Computed values

When the (100) surface of intermetallic Ta₈Sn (I4/mmm, tetragonal) (9.8 Å thin film) is calculated with DFT (r2SCAN), the calculated band gap is 0.0 eV.
As measured, LiInSe2 (Pna21) has a band gap of 2.83 eV (298 K). When the lithium indium selenide LiInSe₂ (R3̄m, rhombohedral) is calculated with hybrid DFT (HSE06), the calculated smallest direct gap is 1.873 eV.
We ran DFT (PBEsol) on substitutional Lu on the Sc site (Lu_Sc) in intermetallic ScRhAu₂ (P4/mmm, tetragonal) (1/8 substitution) and found that its density of states within about 0.4 eV of the Fermi level is 0.176 states/eV per atom.
When As substituting for P in NaHgPO4 (Cmcm) (1 in 4) is calculated with DFT (PBEsol), the substitution energy is 3.9 eV.